We ran r²SCAN on an O atom (bonded to 1 In and 2 Zn at 1.92 to 2.04 Å) in glassy InGaZnO4 (defect-free, quenched sample 7) (remark: such values missed their lab check; a learned potential made the glass) and found that its NQCC C_Q for ¹⁷O is 5.78 MHz and its EFG asymmetry parameter η is 0.69.